Simulation summary

formula & symmetry & case & method & result & observed \\
\hline
B$_{6}$C & R-3m & - & r²SCAN & a-axis length 5.541 Å; unit cell dimension c 12.22 Å; crystallographic density D$_{x}$ 2.357 g/cm^3; mean nearest-neighbour distance 1.611 Å; average distance between C and its 3 nearest neighbours 1.541 Å & - \\
ordered Cd$_{0.6}$Mg$_{0.4}$Se & R3m & - & HSE06 & a-axis length 4.294 Å; unit cell dimension c 52.51 Å; crystallographic density D$_{x}$ 4.638 g/cm^3; mean nearest-neighbour distance 2.615 Å; min. Mg–1NN distance 2.576 Å; first-shell Mg bond distance (max.) 2.605 Å & - \\
PbO (lead monoxide) & Pnma & (100) biaxial strain, ε = -3% & r2SCAN+rVV10 & a-axis length 12.31 Å; b lattice parameter 3.390 Å; unit cell dimension c 3.459 Å; crystallographic density D$_{x}$ 10.27 g/cm^3; mean nearest-neighbour distance 2.225 Å; min. Pb–1NN distance 2.225 Å & unstrained PbO (phase not stated): density = 9.5 g/cm³ (293 K) \\
ordered In$_{0.5}$Al$_{0.5}$P$_{0.5}$As$_{0.5}$ & Pmm2 & +0.75% uniaxial strain parallel to [001] & HSE06 & a-axis length 4.071 Å; b lattice parameter 4.083 Å; unit cell dimension c 11.67 Å; crystallographic density D$_{x}$ 4.240 g/cm^3; mean nearest-neighbour distance 2.484 Å; min. As–1NN distance 2.465 Å & - \\